First-principles data

With r2SCAN+D3(BJ), we obtain for ZrTaSnS6 [P3m1] (at 2 GPa) a change in volume of -4.863 %.
Calculations on TaCu₂Al intermetallic [P4/mmm] with PET-OMAD-S (machine-learned potential) yield a volume of 13.6 Å³ per atom.
With MACE-MPA-0 (machine-learned potential), we obtain for BaIr₂Co intermetallic [R3m] a shear modulus (Hill average) of 35.12 GPa, a Young's modulus (Hill average) of 93.29 GPa, an elastic constant C11 of 219.6 GPa, an elastic constant C12 of 92.53 GPa, an elastic constant C13 of 26.02 GPa and an elastic constant C33 of 134.5 GPa.
Calculations on Cd₅SSe₄ [I4̄m2] with r2SCAN meta-GGA yield a lattice constant a of 4.307 Å, a lattice constant c of 30.32 Å, a density of 5.373 g/cm³ and a mean distance to the nearest neighbour of 2.625 Å.
Calculations on Nb4TeSe [Imma] with HSE06+D3(BJ) yield a density of states within about 0.4 eV of the Fermi level of 0.443 states/eV per atom, a highest zone-centre vibration of the computed cell of 275.2 cm⁻¹ and an energy of mixing from Nb2Se and Nb2Te in the P4/nmm structure of 12.05 meV/atom.
With r2SCAN meta-GGA, we obtain for BaSeBr [Immm] a hole mass (harmonic mean over directions) of 1.984 m_e.
Calculations on the magnesium tantalum oxide Mg₃Ta₂O₈ [R3̄m] with r2SCAN meta-GGA yield a volume of 12.0 Å³ per atom.
With r2SCAN+D3(BJ), we obtain for Th₃Te₃H₃IBr₂ [Cm] a formation energy of -1.44 eV per atom.
Calculations on the cadmium mercury zinc sulfide CdHgZn₂S₄ [R3m] with SevenNet-0 (machine-learned potential) yield a volume of 23.3 Å³ per atom.
With r2SCAN meta-GGA, we obtain for BiTeF [P6₃mc] a volume of 27.9 Å³ per atom.
Calculations on CuZrP2 [P4/nmm] with MACE-MPA-0 (machine-learned potential) (remark: without LO-TO splitting) yield a highest zone-center phonon frequency of 287 cm⁻¹.
With r2SCAN meta-GGA, we obtain for Ti₂PtLiIn₂ intermetallic [P6̄m2] (lattice fixed to that of Ti₂PtPdIn₂) a density of states within about 0.2 eV of the Fermi level of 0.758 states/eV per atom, a Drude plasma energy (mean over directions) of 3.456 eV, a Drude plasma energy (in the basal plane) of 2.015 eV, a Drude plasma energy (along c) of 5.264 eV, a resistivity times mean free path, ρλ (mean over directions) of 13.69 10⁻¹⁶ Ω m² and a resistivity times mean free path, ρλ (in the basal plane) of 36.02 10⁻¹⁶ Ω m².
With DFT (PBEsol), we obtain for MgFe2O3 [C2/m] (at 3 GPa) (remark: not the ground state) a volume of 9.3 Å³ per atom.
Calculations on Rh₂PdZn₃ intermetallic [P4/mmm] (ε_biax = -0.5% in the (100) plane) with r2SCAN meta-GGA yield a density of states within about 0.2 eV of the Fermi level of 0.363 states/eV per atom, an energy relative to the unstrained cell of 0.418 meV/atom and a mean in-plane stress, positive in tension of -1.039 GPa.
Calculations on Al2S2IBr [Cm] (+1.2% shear strain between [010] and [100]) with PET-OMat-S+D3(BJ) (machine-learned potential) yield a lowest optical phonon at the zone centre (negative if imaginary) of 37.08 cm⁻¹.
With HSE06 hybrid DFT, we obtain for KIF [I4/mmm] a calculated smallest direct gap of 2.440 eV.
Calculations on NbVPt₂ intermetallic [P4/mmm] with DFT-LDA yield a calculated band gap of 0.00 eV.
Calculations on L12 CrNi₃ [Pm3̄m] with DFT (PBEsol) yield a net magnetic moment of 0.54 μB per atom.
Calculations on TaB [Cmcm] (+3% shear strain between [100] and [010]) with r2SCAN meta-GGA yield a density of states within about 0.2 eV of the Fermi level of 0.199 states/eV per atom, a mean Fermi velocity of 6.796 10⁵ m/s, an energy relative to the unstrained cell of 7.799 meV/atom and a shear stress of 7.476 GPa.
With sX-LDA, we obtain for InAl7N5AsP2 [Pm] (+2% uniaxial strain along [010]) a calculated band gap of 0.19 eV.
With r2SCAN meta-GGA, we obtain for Li₂GeSSe₂ [Cmc2₁] a formation energy of -0.94 eV per atom.
Calculations on HfRu2B2 [I4/mmm] (at 8 GPa) with r2SCAN meta-GGA (remark: without LO-TO splitting) yield a highest zone-center phonon frequency of 580 cm⁻¹.
With DFT (PBEsol), we obtain for BaSr₅SSe₃Te₂ [Cm] (uniaxial strain ε = -0.8% along [100]) a calculated smallest direct gap of 1.771 eV.
With PBE0, we obtain for Cu₂NiSiO₄ [P2/m] (+1.6% uniaxial deformation along [001], cell otherwise fixed) a largest spin moment on one atom of 1.714 μB, an energy relative to the unstrained cell of 3.903 meV/atom and a uniaxial stress, positive in tension of 7.631 GPa.